Simulation summary

tetragonal YVO2Se2 (space group P-4m2) / PBE / density of states within about 0.2 eV of the Fermi level 0.972 states/eV per atom
CoAuGe2 (space group Pmn21), -4.5% uniaxial strain along [100], other dimensions held / PBE / density of states within about 0.2 eV of the Fermi level 0.378 states/eV per atom / energy relative to the unstrained cell 17.36 meV/atom / uniaxial stress, positive in tension -7.633 GPa
layered perovskite Sr2MoO4 (space group I4/mmm) / PBE / density of states within about 0.2 eV of the Fermi level 0.378 states/eV per atom
Ni4N (space group P-43m) / LAK / density of states within about 0.2 eV of the Fermi level 0.829 states/eV per atom